LiTe2TlZn (space group C2/m) by r2SCAN shifted to the HSE06 gap + SOC → calculated absorption onset relative to the band gap 0.26 eV, photon energy at which the direct absorption coefficient reaches 10 μm⁻¹ 2.31 eV, linear absorption coefficient (direct transitions, 589 nm) 4.9 per μm, maximum theoretical PV efficiency for a 0.5-micrometer-thick absorber (direct absorption only) 21.5 %
S2Sc2Te (space group Immm) by r2SCAN+rVV10 shifted to the HSE06 gap → calculated absorption onset relative to the band gap 0.59 eV, photon energy at which the direct absorption coefficient reaches 10 μm⁻¹ 2.27 eV, linear absorption coefficient (direct transitions, 589 nm) 0.63 per μm, maximum theoretical PV efficiency for a 0.5-micrometer-thick absorber (direct absorption only) 13.6 %
Ba2MoO6Y (space group C2/m) by r2SCAN+U shifted to the HSE06 gap → calculated absorption onset relative to the band gap 1.85 eV, photon energy at which the direct absorption coefficient reaches 10 μm⁻¹ 3.13 eV, linear absorption coefficient (direct transitions, 589 nm) 0.28 per μm, maximum theoretical PV efficiency for a 0.5-micrometer-thick absorber (direct absorption only) 8.2 %
EuPRbS4 (space group P2_1/m) by r2SCAN+rVV10 shifted to the HSE06 gap → calculated absorption onset relative to the band gap 0.19 eV, photon energy at which the direct absorption coefficient reaches 10 μm⁻¹ 2.86 eV, linear absorption coefficient (direct transitions, 589 nm) 0.00 per μm, maximum theoretical PV efficiency for a 0.5-micrometer-thick absorber (direct absorption only) 14.8 %
Er2LaRb3Te6 (space group C2/m) by r2SCAN+rVV10 shifted to the HSE06 gap (remark: 4f levels left out) → calculated absorption onset relative to the band gap 0.76 eV, photon energy at which the direct absorption coefficient reaches 10 μm⁻¹ 2.97 eV, linear absorption coefficient (direct transitions, 589 nm) 0.00 per μm, maximum theoretical PV efficiency for a 0.5-micrometer-thick absorber (direct absorption only) 4.9 %
MoRb2SSe2 (space group C2/m) by r2SCAN+rVV10 shifted to the HSE06 gap → calculated absorption onset relative to the band gap 0.08 eV, photon energy at which the direct absorption coefficient reaches 10 μm⁻¹ 1.40 eV, maximum theoretical PV efficiency for a 0.5-micrometer-thick absorber (direct absorption only) 27.6 %
As2MnTe4 (space group C2/m) by r2SCAN+rVV10 shifted to the HSE06 gap → calculated absorption onset relative to the band gap 0.33 eV, photon energy at which the direct absorption coefficient reaches 10 μm⁻¹ 1.38 eV, linear absorption coefficient (direct transitions, 589 nm) 59 per μm, maximum theoretical PV efficiency for a 0.5-micrometer-thick absorber (direct absorption only) 21.4 %
Cl6In2LiTi (space group P-1) by r2SCAN+U shifted to the HSE06 gap → calculated absorption onset relative to the band gap 0.82 eV, photon energy at which the direct absorption coefficient reaches 10 μm⁻¹ 4.69 eV, linear absorption coefficient (direct transitions, 589 nm) 0.00 per μm, maximum theoretical PV efficiency for a 0.5-micrometer-thick absorber (direct absorption only) 2.7 %
Bi2Cs3NpSe6 (space group C2/m) by r2SCAN+rVV10 shifted to the HSE06 gap → calculated absorption onset relative to the band gap 0.52 eV, photon energy at which the direct absorption coefficient reaches 10 μm⁻¹ 3.67 eV, linear absorption coefficient (direct transitions, 589 nm) 0.00 per μm, maximum theoretical PV efficiency for a 0.5-micrometer-thick absorber (direct absorption only) 9.9 %
Cl6HgNaNp (space group P312) by r2SCAN+rVV10 shifted to the HSE06 gap → calculated absorption onset relative to the band gap 0.34 eV, photon energy at which the direct absorption coefficient reaches 10 μm⁻¹ 1.07 eV, linear absorption coefficient (direct transitions, 589 nm) 0.00 per μm, maximum theoretical PV efficiency for a 0.5-micrometer-thick absorber (direct absorption only) 9.8 %
NaTlTcCl6 (space group P-31c) by r2SCAN+rVV10 shifted to the HSE06 gap → calculated absorption onset relative to the band gap 0.08 eV, photon energy at which the direct absorption coefficient reaches 10 μm⁻¹ 2.77 eV, linear absorption coefficient (direct transitions, 589 nm) 0.00 per μm, maximum theoretical PV efficiency for a 0.5-micrometer-thick absorber (direct absorption only) 10.3 %
CaMg2P2 (space group P-3m1) by r2SCAN shifted to the HSE06 gap → calculated absorption onset relative to the band gap 1.12 eV, photon energy at which the direct absorption coefficient reaches 10 μm⁻¹ 3.37 eV, linear absorption coefficient (direct transitions, 589 nm) 0.00 per μm, maximum theoretical PV efficiency for a 0.5-micrometer-thick absorber (direct absorption only) 1.6 %
Cr3Mg2S8Y (space group R-3m) by r2SCAN shifted to the HSE06 gap → calculated absorption onset relative to the band gap 0.23 eV, photon energy at which the direct absorption coefficient reaches 10 μm⁻¹ 3.14 eV, linear absorption coefficient (direct transitions, 589 nm) 0.00 per μm, maximum theoretical PV efficiency for a 0.5-micrometer-thick absorber (direct absorption only) 6.9 %
InLaSe4Sr2 (space group P2/m) by r2SCAN+rVV10 shifted to the HSE06 gap → calculated absorption onset relative to the band gap 1.55 eV, photon energy at which the direct absorption coefficient reaches 10 μm⁻¹ 2.95 eV, linear absorption coefficient (direct transitions, 589 nm) 2.6 per μm, maximum theoretical PV efficiency for a 0.5-micrometer-thick absorber (direct absorption only) 3.3 %
CuK4P2S8 (space group P-1) by r2SCAN+rVV10 shifted to the HSE06 gap → calculated absorption onset relative to the band gap 0.04 eV, photon energy at which the direct absorption coefficient reaches 10 μm⁻¹ 1.97 eV, linear absorption coefficient (direct transitions, 589 nm) 0.00 per μm, maximum theoretical PV efficiency for a 0.5-micrometer-thick absorber (direct absorption only) 8.6 %
Au2Br11Cs3 (space group P2_1/c) by r2SCAN+rVV10 shifted to the HSE06 gap → calculated absorption onset relative to the band gap 0.12 eV, photon energy at which the direct absorption coefficient reaches 10 μm⁻¹ 2.69 eV, linear absorption coefficient (direct transitions, 589 nm) 0.00 per μm, maximum theoretical PV efficiency for a 0.5-micrometer-thick absorber (direct absorption only) 15.7 %
AgMoO5Tl (space group C2/c) by r2SCAN shifted to the HSE06 gap → calculated absorption onset relative to the band gap 0.14 eV, photon energy at which the direct absorption coefficient reaches 10 μm⁻¹ 2.69 eV, linear absorption coefficient (direct transitions, 589 nm) 0.00 per μm, maximum theoretical PV efficiency for a 0.5-micrometer-thick absorber (direct absorption only) 11.6 %
AlLiSb2Sr (space group P3m1) by r2SCAN+rVV10 shifted to the HSE06 gap → calculated absorption onset relative to the band gap 0.44 eV, photon energy at which the direct absorption coefficient reaches 10 μm⁻¹ 2.19 eV, linear absorption coefficient (direct transitions, 589 nm) 5.0 per μm, maximum theoretical PV efficiency for a 0.5-micrometer-thick absorber (direct absorption only) 9.2 %
La7CoCl12 (space group R-3) by r2SCAN+rVV10 shifted to the HSE06 gap → calculated absorption onset relative to the band gap 0.04 eV, photon energy at which the direct absorption coefficient reaches 10 μm⁻¹ 0.81 eV, linear absorption coefficient (direct transitions, 589 nm) 17 per μm, maximum theoretical PV efficiency for a 0.5-micrometer-thick absorber (direct absorption only) 18.0 %
C6H5CuOS (space group P2_12_12_1) by r2SCAN+rVV10 shifted to the HSE06 gap → calculated absorption onset relative to the band gap 0.59 eV, photon energy at which the direct absorption coefficient reaches 10 μm⁻¹ 3.74 eV, linear absorption coefficient (direct transitions, 589 nm) 0.00 per μm, maximum theoretical PV efficiency for a 0.5-micrometer-thick absorber (direct absorption only) 6.3 %
bismuth chromite (space group R-3c) by r2SCAN+U shifted to the HSE06 gap → calculated absorption onset relative to the band gap 0.10 eV, photon energy at which the direct absorption coefficient reaches 10 μm⁻¹ 3.36 eV, linear absorption coefficient (direct transitions, 589 nm) 0.00 per μm, maximum theoretical PV efficiency for a 0.5-micrometer-thick absorber (direct absorption only) 7.4 %
Ca2OP2Sr2 (space group I4/mmm) by r2SCAN shifted to the HSE06 gap → calculated absorption onset relative to the band gap 0.02 eV, photon energy at which the direct absorption coefficient reaches 10 μm⁻¹ 3.06 eV, linear absorption coefficient (direct transitions, 589 nm) 3.8 per μm, maximum theoretical PV efficiency for a 0.5-micrometer-thick absorber (direct absorption only) 24.3 %
F2MnS6 (space group C2/m) by r2SCAN+rVV10 shifted to the HSE06 gap → calculated absorption onset relative to the band gap 0.38 eV, photon energy at which the direct absorption coefficient reaches 10 μm⁻¹ 3.52 eV, linear absorption coefficient (direct transitions, 589 nm) 0.00 per μm, maximum theoretical PV efficiency for a 0.5-micrometer-thick absorber (direct absorption only) 5.6 %
GaGePSr2 (space group P2_1/m) by r2SCAN+rVV10 shifted to the HSE06 gap → calculated absorption onset relative to the band gap 0.72 eV, photon energy at which the direct absorption coefficient reaches 10 μm⁻¹ 1.23 eV, linear absorption coefficient (direct transitions, 589 nm) 41 per μm, maximum theoretical PV efficiency for a 0.5-micrometer-thick absorber (direct absorption only) 5.6 %